Computed values

Compound	Space group	System	Method	Remark	Heat of solution of bulk scandium at the Ti-rich limit [eV]	Heat of solution of bulk scandium at the N-rich limit [eV]
Ti2N	P42/mnm	point defect Sc_Ti, rich limits set by the pure elements or spontaneous vacancies, ignoring other compounds	PBEsol on r2SCAN geometries	not checked against measurements	0.50	-1.71